ordered Ge₀.₅Si₂.₅C [Pmm2], uniaxial [100] strain of +1.2% / HSE06 (remark: doubtful) / theoretical band gap 0.28 eV